First-principles data

Calculations on NbMoSe3Te (P3m1) (-3% biaxial strain in the (0001) plane) with HSE06+D3(BJ) yield a calculated band-gap energy of 0.0 eV. In the lab, SnS (orthorhombic, Pnma) shows a band gap of 1.1 eV (approximate). Calculations on SnS (Cmc21) with MS0 yield a calculated band-gap energy of 1.0 eV. With HSE06+D3(BJ), we obtain for Pt3S5Te (Cm) (uniaxially strained by -3% along [010]) (remark: doubtful: the gap is so narrow that the bands may be crossed or inverted) a calculated band-gap energy of 0.1 eV. Calculations on Co4NbSc (F-43m) ((110) plane strained biaxially by +2%) with DFT-PBEsol yield a calculated band-gap energy of 0.0 eV.